Simulation summary

Q: What does DFT-LDA give for trigonal In4Al2AsSb5 (P3m1) (remark: doubtful: it includes the strain energy of another functional's geometry)?
A: The E_form is -0.12 eV/atom.